Simulation summary

Formula	System	Method	Result
[CrO₂(H₃SiO₄)(OH)] species in an aqueous medium	tetrahedral, singlet, ligand bound by 1 O, protonated at O ×3; ligand, in any protonation state: silicate	ωB97M-V/SMD//B3LYP-D4 with no outer waters	intrinsic atomic orbital charge on Cr 1.50 e; intrinsic atomic orbital charge on the H3SiO4 ligand -0.34 e; mean intrinsic atomic orbital charge per oxo ligand -0.44 e; intrinsic atomic orbital charge on the hydroxide ligand -0.27 e; intrinsic atomic orbital charge on the most positive H 0.437 e
aqueous [Cr(OH)4(H2O)2]⁻	octahedral, quartet	ωB97M-V/SMD//B3LYP-D4 with no outer waters	intrinsic atomic orbital charge on Cr 1.49 e; mean intrinsic atomic orbital charge per hydroxide ligand -0.68 e; mean intrinsic atomic orbital charge per water ligand 0.11 e; intrinsic atomic orbital charge on the most positive H 0.427 e; spin population on Cr 2.89
aqueous [Cr(HO2)(OH)(H2O)4]⁺	octahedral, quartet, ligand bound by 1 O, protonated at O; ligand, in any protonation state: peroxide	ωB97M-V/SMD//B3LYP-D4 with no outer waters	intrinsic atomic orbital charge on Cr 1.51 e; intrinsic atomic orbital charge on the HO2 ligand -0.66 e; mean intrinsic atomic orbital charge per water ligand 0.17 e; intrinsic atomic orbital charge on the hydroxide ligand -0.54 e; intrinsic atomic orbital charge on the most positive H 0.445 e; spin population on Cr 2.89
aqueous [Cr(NH3)3(OH)(H2O)2]²⁺	octahedral, quartet	ωB97M-V/SMD//B3LYP-D4 with no outer waters	intrinsic atomic orbital charge on Cr 1.50 e; mean intrinsic atomic orbital charge per ammonia ligand 0.25 e; intrinsic atomic orbital charge on the hydroxide ligand -0.56 e; mean intrinsic atomic orbital charge per water ligand 0.16 e; intrinsic atomic orbital charge on the most positive H 0.443 e; spin population on Cr 2.98